Calculated properties

At the GGA-PBEsol level, Ba2Ag2CSe (space group P-6m2) (at 1 GPa) (remark: doubtful) shows a density of states N(E) averaged over approximately E_F ± 0.2 eV of 0.093 states/eV per atom. According to r2SCAN+D3(BJ)-ATM, rhombohedral ZnCdC₂O₆ (space group No. 148) has a m_e* of 0.72 m_0. According to r²SCAN, SnGe3Te4 (space group R3m) has a lowest optical phonon frequency at Γ (imaginary shown as negative) of 45.41 1/cm. According to GGA-PBEsol, trigonal MoNiP₂ (space group No. 164) (biaxially strained by -1.6% in the (0001) plane) has a lattice parameter a of 3.257 Å, a cell parameter along the c axis of 5.611 Å, a ρ_calc of 6.979 g/cm3, an average nearest-neighbor distance ⟨d_NN⟩ of 2.298 Å, a shortest center-to-vertex distance in the Ni coordination polyhedron of 2.247 Å and a distance from nickel to the furthest atom in its first coordination sphere of 2.247 Å. At the PET-OMAD-S+D3(BJ) (machine-learned potential) level, ScGaN2 (space group R-3m) shows a volume of 10 Å³/atom. According to GGA-PBE, rhombohedral Ag₂Cu₂Al (space group No. 160) (+3.6% uniaxial strain parallel to [0001]) has a strain energy of 6.806 meV atom⁻¹ and a uniaxial tensile stress (negative in compression) of 4.033 GPa. According to GGA-PBEsol, trigonal Li₅AgCl₆ (space group No. 164) (-1.5% uniaxial strain parallel to [1-100]) has a lattice parameter a of 3.578 Å, a cell parameter along the c axis of 18.06 Å, a ρ_calc of 2.918 g/cm3, an average nearest-neighbor distance ⟨d_NN⟩ of 2.533 Å, a shortest center-to-vertex distance in the Cl coordination polyhedron of 2.512 Å and a mean lateral strain ε_lat of 0.420 %. At the MACE-MPA-0 (machine-learned potential) level, hexagonal aluminum monoxycarbide (Al₂CO) (space group No. 187) shows an E_form of -1.3 eV/atom. According to PET-OMAD-S (machine-learned potential), tetragonal W₄N₃ (space group No. 139) has an E_form of -0.1 eV/atom. At the GGA-PBE level, monoclinic ZrO2 (space group P21/c) (+2% biaxial strain in the (001) plane) (remark: doubtful) shows a directional harmonic mean hole mass ⟨1/m_h*⟩⁻¹ of 2.381 m_0. At the SevenNet-l3i5 (machine-learned potential) level, GaAlSb2 (space group Pmn21) shows a Debye temperature Θ_D from the average sound velocity of 203.2 K. At the GGA-PBEsol level, rhombohedral LuTlPI (space group No. 160) (under biaxial strain of -3.6% in the (0001) plane, other dimensions fixed) shows a calculated min. direct gap of 2.260 eV. At the HSE level, monoclinic Sn₂OF₂ (space group No. 12) (biaxially strained by +1.6% in the (100) plane) shows a calculated band-gap energy of 3.3 eV. At the revPBE level, CuAu-I ordered InGaAs₂ (space group No. 115) (under biaxial strain of +1.5% in the (001) plane, other dimensions fixed) shows a lowest optical phonon frequency at Γ (imaginary shown as negative) of 62.84 1/cm. At the GGA-PBE level, monoclinic IrSTe (space group No. 8) shows a volume of 21 Å³/atom. As measured, SiC (phase not stated) has a formation enthalpy of -67 kJ/mol (298 K). According to GGA-PBEsol, 39R-silicon carbide has an E_form of -0.3 eV/atom.